First-principles data

compound; case; functional; remark; result
otherwise hydrogen-terminated Si(110) surface; reaction Si3H8(g) → SiH(SiH3)2* + H* (dissociative adsorption) at two bonded surface atoms (bare Si and bare Si), in-plane supercell area 1.25 nm²; transition-state theory on HSE06-D3(BJ)//r²SCAN+rVV10 with a ωB97M-V cluster correction; r2SCAN+rVV10 missed its lab check on barriers; "log rate (base 10, s⁻¹ per free site) with the gas at 1 Torr as the initial state, at 400 °C 1.8; log rate (base 10, s⁻¹ per free site) with the gas at 1 Torr as the initial state, at 600 °C 1.5; log rate (base 10, s⁻¹ per free site) with the gas at 1 Torr as the initial state, at 800 °C 1.4; log rate (base 10, s⁻¹ per free site) with the gas at 1 Torr as the initial state, at 1000 °C 1.4; lg(k/s⁻¹), adsorbed state → TS, at 400 °C 9.1; lg(k/s⁻¹), adsorbed state → TS, at 600 °C 9.9"
amorphous SiO2 surface bearing 4.1 OH per square nanometer; etch step (*O)3SiF + CF2(g) → (*O)2SiF-CF2-*O (CF2 inserting into the Si-O back bond), at a site with one Si that starts bonded to F at 1.56, O at 1.61, O at 1.62 and O at 1.63 Å, whose 1.61 Å bond breaks, 1.45 nm² cell; transition-state theory on rev-vdW-DF2//r²SCAN+rVV10; "r2SCAN+rVV10 missed its lab check on barriers; one patch of a glass that a learned potential made; one site of one small amorphous model; the surface is metastable, as it has a lower form"; "log10 of the rate of passage through the TS in s⁻¹ per free site from the gas-phase reactant at 1 Torr and 25 °C -2.8; log10 of the rate of passage through the TS in s⁻¹ per free site from the gas-phase reactant at 1 Torr and 250 °C -1.4; log10 of the rate of passage through the TS in s⁻¹ per free site from the gas-phase reactant at 1 Torr and 600 °C -0.5; log₁₀[k(25 °C)/s⁻¹] for reaction from the adsorbed complex 2.2; log₁₀[k(250 °C)/s⁻¹] for reaction from the adsorbed complex 5.9; log₁₀[k(600 °C)/s⁻¹] for reaction from the adsorbed complex 7.8"
clean Si(001)-2×1 whose outermost atomic layer is Ge; reaction SiH2Cl2(g) → SiHCl2* + H* (dissociative adsorption) at the two atoms of one dimer (bare Ge and bare Ge), in-plane supercell area 2.36 nm²; transition-state theory on r²SCAN+rVV10; this method missed its lab check on barriers; "log rate (base 10, s⁻¹ per free site) with the gas at 1 Torr as the initial state, at 400 °C 0.3; log rate (base 10, s⁻¹ per free site) with the gas at 1 Torr as the initial state, at 600 °C 0.7; log rate (base 10, s⁻¹ per free site) with the gas at 1 Torr as the initial state, at 800 °C 0.9; log rate (base 10, s⁻¹ per free site) with the gas at 1 Torr as the initial state, at 1000 °C 1.1; lg(k/s⁻¹), adsorbed state → TS, at 400 °C 7.9; lg(k/s⁻¹), adsorbed state → TS, at 600 °C 8.9"